ωB97M-V//ωB97X-D3(BJ) gives the reactant complex of the gas-phase ligand exchange AlF3 + SiCl(CH3)3 → AlClF2 + SiF(CH3)3 (singlet) (remark: not checked against measurements) a H(298 K) − ΣH(free reactants, 298 K) of -83.9 kJ mol⁻¹. ωB97M-V//ωB97X-D3(BJ) gives the reactant complex of the gas-phase ligand exchange GaF3 + Si(CH3)3(N(CH3)2) → Ga(N(CH3)2)F2 + SiF(CH3)3 (singlet) (remark: not checked against measurements) a H(298 K) − ΣH(free reactants, 298 K) of -182.6 kJ mol⁻¹. PW6B95-D3(BJ)//ωB97X-D3(BJ) predicts that the reactant complex of the gas-phase protolysis Mo(OH)3Cl + H2O → Mo(OH)4 + HCl (triplet) (remark: not checked against measurements) has a H(298 K) − ΣH(free reactants, 298 K) of -50.8 kJ mol⁻¹. r2SCAN-D4//ωB97X-D3(BJ) predicts that the reactant complex of the gas-phase oxidative addition Ir(Me-amd)(CO)2 + HI → IrH(Me-amd)I(CO)2 (singlet; Me-amd: N,N'-dimethylacetamidinate) (remark: not checked against measurements) has a H(298 K) − ΣH(free reactants, 298 K) of -61.3 kJ mol⁻¹. PW6B95-D3(BJ)//ωB97X-D3(BJ) (ωB97X-V for some structures) gives the reactant complex of the gas-phase protolysis Ni(acac)2 + (CH3)3CNH2 → Ni((CH3)3CNH)(acac) + Hacac (triplet; Hacac: acetylacetone (enol), acac: acetylacetonate) (remark: not checked against measurements; a ground state's spin is unsure) a H(298 K) − ΣH(free reactants, 298 K) of -88.1 kJ mol⁻¹. r2SCAN-D4//ωB97X-D3(BJ) gives the reactant complex of the gas-phase abstraction Co(tmeda)Cl2 + Cl → Co(CH3N(CH2)CH2CH2N(CH3)CH3)Cl2 + HCl (triplet; tmeda: tetramethylethylenediamine) (remark: not checked against measurements) a H(298 K) − ΣH(free reactants, 298 K) of -163.6 kJ mol⁻¹. PW6B95-D3(BJ)//ωB97X-D3(BJ) gives the reactant complex of the gas-phase ligand exchange BCl3 + Si(CH3)3(N(CH3)2) → BCl2N(CH3)2 + SiCl(CH3)3 (singlet) (remark: not checked against measurements) a H(298 K) − ΣH(free reactants, 298 K) of -105.7 kJ mol⁻¹. ωB97M-V//ωB97X-D3(BJ) gives an intermediate of the gas-phase ligand exchange Ti(N(CH3)2)4 + SiH2I2 → Ti(N(CH3)2)3I + SiH2IN(CH3)2 (singlet, with both the old and the new bonds) (remark: not checked against measurements) a H(298 K) − ΣH(free reactants, 298 K) of -22.5 kJ mol⁻¹. r2SCAN-D4//ωB97X-D3(BJ) gives the prereaction complex for gas-phase formation of Mo(OOH)F₄ and HF from MoF₅ and H₂O₂ by protonolysis (doublet) (remark: not checked against measurements) a H(298 K) − ΣH(free reactants, 298 K) of -83.8 kJ mol⁻¹. r2SCAN-D4//ωB97X-D3(BJ) gives the reactant complex of the gas-phase reaction Hf(MeCp)2(CH3)2 + Si(OH)2(OSiH3)2 → Hf(OSi(OH)(OSiH3)2)(MeCp)2(CH3) + CH4 (singlet; second reactant: a molecular model of a geminal silanol; surface modeled: silica) (remark: not checked against measurements) a H(298 K) − ΣH(free reactants, 298 K) of -28.3 kJ mol⁻¹. ωB97M-V//ωB97X-D3(BJ) gives the reactant complex of the gas-phase abstraction Pt(CH3)3Cp + F → Pt(CH2)(CH3)2Cp + HF (doublet) (remark: not checked against measurements) a H(298 K) − ΣH(free reactants, 298 K) of -172.5 kJ mol⁻¹. r2SCAN-D4//ωB97X-D3(BJ) predicts that the prereaction complex for gas-phase formation of Ti(NH₂)₂Br₂ and HBr from Ti(NH₂)Br₃ and NH₃ by protonolysis (singlet) (remark: not checked against measurements) has a H(298 K) − ΣH(free reactants, 298 K) of -64.0 kJ mol⁻¹. ωB97M-V//ωB97X-D3(BJ) gives the reactant complex of the gas-phase ligand exchange Sn(N(CH3)2)4 + SiH2Cl2 → Sn(N(CH3)2)3Cl + SiH2ClN(CH3)2 (singlet) (remark: not checked against measurements) a H(298 K) − ΣH(free reactants, 298 K) of -36.5 kJ mol⁻¹. PW6B95-D3(BJ)//ωB97X-D3(BJ) gives the reactant complex of the gas-phase abstraction Rh(Me-amd)(CO)2 + Br → Rh(CH3NC(CH3)NCH2)(CO)2 + HBr (doublet; Me-amd: N,N'-dimethylacetamidinate) (remark: not checked against measurements) a H(298 K) − ΣH(free reactants, 298 K) of -140.2 kJ mol⁻¹. r2SCAN-D4//ωB97X-D3(BJ) predicts that the pre-reaction complex of the gas-phase ligand exchange AlH(CH₃)₂ + SiCl(CH₃)₃ → AlH(CH₃)Cl + Si(CH₃)₄ (singlet) (remark: not checked against measurements) has a H(298 K) − ΣH(free reactants, 298 K) of -41.8 kJ mol⁻¹. ωB97M-V//ωB97X-D3(BJ) predicts that the reactant-complex minimum on the gas-phase potential energy surface for the silylation RhCl₃ + SiH₂Cl₂ → Rh(SiHCl₂)Cl₂ + HCl (singlet) (remark: not checked against measurements; a ground state's spin is unsure) has a H(298 K) − ΣH(free reactants, 298 K) of -63.2 kJ mol⁻¹. PW6B95-D3(BJ)//ωB97X-D3(BJ) (ωB97X-V for some structures) predicts that the reactant complex of the gas-phase ligand exchange Mo(N(CH3)2)4 + AlCl3 → Mo(N(CH3)2)3Cl + Al(N(CH3)2)Cl2 (singlet) (remark: not checked against measurements; spin-contaminated) has a H(298 K) − ΣH(free reactants, 298 K) of -194.9 kJ mol⁻¹. r2SCAN-D4//ωB97X-D3(BJ) gives the reactant-complex minimum on the gas-phase potential energy surface for the silylation AlF₃ + Si₂Cl₆ → Al(SiCl₃)F₂ + SiCl₃F (singlet) (remark: not checked against measurements) a H(298 K) − ΣH(free reactants, 298 K) of -54.0 kJ mol⁻¹. r2SCAN-D4//ωB97X-D3(BJ) gives the prereaction complex for gas-phase formation of In(OH)₂F and HF from In(OH)F₂ and H₂O by protonolysis (singlet) (remark: not checked against measurements) a H(298 K) − ΣH(free reactants, 298 K) of -89.3 kJ mol⁻¹. PBE0-D3(BJ)//ωB97X-D3(BJ) gives the product complex of the gas-phase ligand exchange Pt(MeCp)(CH3)3 + SiCl4 → Pt(MeCp)(CH3)2Cl + SiCl3CH3 (singlet) (remark: not checked against measurements) a H(298 K) − ΣH(free reactants, 298 K) of -34.8 kJ mol⁻¹. r2SCAN-D4//ωB97X-D3(BJ) predicts that an intermediate of the gas-phase ligand exchange Co(Me-amd)2 + AlH3 → CoH(Me-amd) + AlH2(Me-amd) (quartet, with both the old and the new bonds; Me-amd: N,N'-dimethylacetamidinate) (remark: not checked against measurements) has a H(298 K) − ΣH(free reactants, 298 K) of -236.7 kJ mol⁻¹. PW6B95-D3(BJ)//ωB97X-D3(BJ) gives the product complex (PC) of the gas-phase silylation reaction Ti(CH₃CH(CH₃)O)4 + SiH₄ → Ti(CH₃CH(CH₃)O)3(SiH₃) + CH₃CH(CH₃)OH (singlet) (remark: not checked against measurements) a H(298 K) − ΣH(free reactants, 298 K) of 99.0 kJ mol⁻¹. PW6B95-D3(BJ)//ωB97X-D3(BJ) predicts that the WH₄Cl₂···SiH₃Cl product complex formed by gas-phase ligand exchange between WH₃Cl₃ and SiH₄ (singlet) (remark: not checked against measurements) has a H(298 K) − ΣH(free reactants, 298 K) of 14.1 kJ mol⁻¹. PW6B95-D3(BJ)//ωB97X-D3(BJ) gives the IrH₄F₂···AlH₂F product complex formed by gas-phase ligand exchange between IrH₃F₃ and AlH₃ (quartet) (remark: not checked against measurements; a species has a lower, rearranged form; strong spin-orbit coupling is left out; a species is a high-lying quartet, not what would really form) a H(298 K) − ΣH(free reactants, 298 K) of -446.3 kJ mol⁻¹. r2SCAN-D4//ωB97X-D3(BJ) gives the reactant complex of the gas-phase abstraction Co(Me-amd)2 + H → Co(CH3NC(CH2)NCH3)(Me-amd) + H2 (quintet; Me-amd: N,N'-dimethylacetamidinate) (remark: not checked against measurements) a H(298 K) − ΣH(free reactants, 298 K) of -7.0 kJ mol⁻¹. PBE0-D3(BJ)//ωB97X-D3(BJ) gives the reactant complex of the protolysis reaction Nb(N(CH₃)₂)5 + HCOOH → Nb(N(CH₃)₂)4(HCOO) + HN(CH₃)₂ in the gas phase (singlet) (remark: not checked against measurements) a H(298 K) − ΣH(free reactants, 298 K) of -42.6 kJ mol⁻¹. ωB97M-V//ωB97X-D3(BJ) predicts that the product complex of the gas-phase protolysis Ru(CH2CHCH2)2(cod) + CH3OH → Ru(CH2CHCH2)(CH3O)(cod) + CH3CHCH2 (singlet; cod: 1,5-cyclooctadiene) (remark: not checked against measurements) has a H(298 K) − ΣH(free reactants, 298 K) of 29.8 kJ mol⁻¹. PBE0-D3(BJ)//ωB97X-D3(BJ) gives an intermediate of the gas-phase ligand exchange Nb(N(CH3)2)5 + Al(CH3)3 → Nb(N(CH3)2)4(CH3) + Al(N(CH3)2)(CH3)2 (singlet, with both the old and the new bonds, off the path) (remark: not checked against measurements) a H(298 K) − ΣH(free reactants, 298 K) of -72.3 kJ mol⁻¹. PW6B95-D3(BJ)//ωB97X-D3(BJ) predicts that the product complex of the gas-phase protolysis MgCp2 + HCl → MgCpCl + CpH (singlet) (remark: not checked against measurements) has a H(298 K) − ΣH(free reactants, 298 K) of -77.4 kJ mol⁻¹. r2SCAN-D4//ωB97X-D3(BJ) predicts that the Hf(C₂H₅)I₃···Zn(C₂H₅)I product complex formed by gas-phase ligand exchange between HfI₄ and Zn(C₂H₅)₂ (singlet) (remark: not checked against measurements) has a H(298 K) − ΣH(free reactants, 298 K) of -52.4 kJ mol⁻¹. PBE0-D3(BJ)//ωB97X-D3(BJ) gives the reactant complex of the gas-phase ligand exchange Ti(N(CH3)2)3Cp + AlCl3 → Ti(N(CH3)2)2CpCl + Al(N(CH3)2)Cl2 (singlet) (remark: not checked against measurements) a H(298 K) − ΣH(free reactants, 298 K) of -175.6 kJ mol⁻¹. ωB97M-V//ωB97X-D3(BJ) gives the reactant complex of the gas-phase ligand exchange Ru(acac)2(CO)2 + Al(CH3)2Cl → Ru(acac)Cl(CO)2 + Al(acac)(CH3)2 (singlet; acac: acetylacetonate) (remark: not checked against measurements) a H(298 K) − ΣH(free reactants, 298 K) of -102.0 kJ mol⁻¹.